Calculated properties

[DD-RSH-CAM] LiHfPdIn (#216): calculated energy band gap = 0.58 eV
[HSE06 hybrid DFT] Cs4Au2SbAs (#38): average electron effective mass = 0.48 m_0